1. SnHg2ZnTe4 (P3m1, no. 156): r²SCAN+SOC E_f -0.21 eV/atom
2. MgRuAl (Pmmm, no. 47): r2SCAN meta-GGA magnetic moment per atom 0.10 μB per atom